ZnO2H2 (010)/AgCoO2 (0001) interface | r2SCAN+rVV10 with HSE06 band edges | VBO (ZnO2H2 relative to AgCoO2) -1.95 eV | CBO (ZnO2H2 relative to AgCoO2) 0.180 eV
BiCd on amorphous SiO2 | r²SCAN (remark: a learned potential made the glass) | effective work function 4.04 eV | vacuum work function of the electrode cleaved from the insulator 4.13 eV | unrelaxed Wad 0.045 J m⁻²
AcH2 (111)/RbTbSe2 (0001) interface | r2SCAN+rVV10 (remark: this method failed a lab check: work of separation) | interfacial work of separation 0.186 J m⁻²
AgGaTe2 (110)/TiS2 (0001) interface | r2SCAN+rVV10 | interfacial work of separation 0.218 J m⁻² | d_min (film–substrate) 3.35 Å | interface dipole potential step ΔV -0.799 eV
Sn (101)/V3Sn (111) interface | r2SCAN+rVV10 | interfacial work of separation 2.84 J m⁻² | d_min (film–substrate) 2.75 Å | work function difference (Sn minus V3Sn) 0.120 eV
BaSiO3 (001)/BaTe3 (100) interface | r2SCAN+rVV10 with HSE06 band edges | VBO (BaSiO3 relative to BaTe3) -1.14 eV | CBO (BaSiO3 relative to BaTe3) 3.94 eV
Ta (100)/AgGaTe2 (101) interface | r2SCAN+rVV10 (remark: this method failed a lab check: work of separation) | interfacial work of separation 2.67 J m⁻²
LuIr2 (111)/Au (111) interface | r2SCAN+rVV10 | interfacial work of separation 3.29 J m⁻² | d_min (film–substrate) 2.76 Å | work function difference (LuIr2 minus Au) -1.43 eV
Li2S (110)/Ba2ZrO4 (001) interface, fit 2 | r2SCAN+rVV10 | interfacial work of separation 0.790 J m⁻² | d_min (film–substrate) 1.80 Å | interface dipole potential step ΔV 1.69 eV
Cu2SnTe3 (010)/CoCr2O4 (110) interface | r2SCAN+rVV10 | d_min (film–substrate) 1.95 Å | interface dipole potential step ΔV -0.293 eV
YAg (110)/TiPtGe (110) interface | r2SCAN+rVV10 | d_min (film–substrate) 2.74 Å | interface dipole potential step ΔV -0.852 eV
ZrN (100)/single-layer WS2 contact | r2SCAN+rVV10 | work per unit area to rigidly separate the interface 1.03 J m⁻² | interlayer spacing at the contact 2.90 Å | contact work function 2.19 eV | change in E_vac after adding the 2D layer 1.90 eV
Zr5Al3C (10-10)/Au (110) interface | r2SCAN+rVV10 | interfacial work of separation 3.70 J m⁻² | d_min (film–substrate) 2.52 Å | work function difference (Zr5Al3C minus Au) -0.328 eV
Ge (111)–La5Si3 interface | r2SCAN with HSE06 band edges | Ec − EF at the interface 0.468 eV | EF − Ev at the interface 0.184 eV
orthorhombic ZrGe [Pnma, #62] | r2SCAN+rVV10 | work of adhesion Wad on MgO(001) (r2SCAN+rVV10) 0.73 J m⁻² | interfacial energy with MgO(001) (r2SCAN+rVV10) 1.98 J m⁻² | adhesion-to-cohesion ratio for contact with MgO(001) at the r²SCAN-rVV10 level 0.25
tetragonal W7Ti [P4/mmm, #123] | r²SCAN | shear elastic modulus 134 GPa | Young modulus 348 GPa